Computed values

Calculations on Sr<sub>4</sub>Rh<sub>3</sub>P (space group Pmm2) with DFT-LDA yield a V/N of 25.2 Å3/atom.

Calculations on MgZnPbMnO<sub>6</sub> (space group R3) with DFT-LDA (remark: doubtful: it includes the strain energy of another functional's geometry) yield a ΔE<sub>f</sub> of -1.84 eV per atom.

With DFT-LDA, we obtain for Ag<sub>3</sub>Cu<sub>5</sub> (space group P2/m) ((001) plane strained biaxially by +1.5%) (remark: doubtful: the k-mesh, or the interpolation on it, may be too coarse) an average DOS within approximately ±0.2 eV of the Fermi level of 0.302 states/eV per atom.

With hybrid DFT (HSE06), we obtain for TiWNiAl<sub>5</sub> (space group P2) (remark: doubtful: it includes the strain energy of another functional's geometry) a ΔE<sub>f</sub> of -0.29 eV per atom.

With hybrid DFT (HSE06), we obtain for CaLaFe4Ge4 (space group P4/mmm) (on the lattice of CaLaRu4Ge4) an average DOS within approximately ±0.2 eV of the Fermi level of 0.357 states/eV per atom.

With DFT (PBEsol), we obtain for CaLiGa<sub>3</sub> (space group I-4m2) (-4.5% uniaxial deformation along [100], cell otherwise fixed) an average DOS within approximately ±0.2 eV of the Fermi level of 0.353 states/eV per atom, an E(ε) − E(0) of 11.33 meV atom⁻¹ and a uniaxial normal stress (compression negative) of -4.216 GPa.

With DFT-LDA, we obtain for Hf<sub>2</sub>AlN (space group R-3m) an average DOS within approximately ±0.2 eV of the Fermi level of 0.333 states/eV per atom and a Fermi velocity averaged over the Fermi surface of 4.963 10⁵ m/s.

Calculations on Rb<sub>2</sub>SCl<sub>4</sub>Br<sub>2</sub> (space group I4/mmm) with DFT (PBEsol) yield a lowest optical-branch frequency at the BZ center (negative for an imaginary mode) of 32.20 cm^-1, a one-third of the trace of the high-frequency dielectric tensor of 4.173, a polarization-averaged long-wavelength refractive index of 2.043 and a double refraction (n<sub>e</sub> − n<sub>o</sub>) of 0.161.

Calculations on Au<sub>3</sub>Ge (space group I4/mmm) with PET-OMat-S (machine-learned potential) yield a ΔE<sub>f</sub> of 0.03 eV per atom.

Calculations on Co4RhAl5 (space group P4/mmm) with DFT (PBEsol) (remark: doubtful) yield an average DOS within approximately ±0.2 eV of the Fermi level of 0.457 states/eV per atom.

Calculations on U<sub>2</sub>Ni<sub>3</sub>Al (space group P6<sub>3</sub>/mmc) with DFT (PBEsol) yield an average DOS within approximately ±0.4 eV of the Fermi level of 1.794 states/eV per atom, a DOS spin polarization near E<sub>F</sub> of 17.94 % and a maximum site-projected spin moment of 0.808 μ_B.

Calculations on As<sub>4</sub>SSe<sub>5</sub> (space group C2/m) with PET-OMat-S (machine-learned potential) yield a V/N of 24.9 Å3/atom.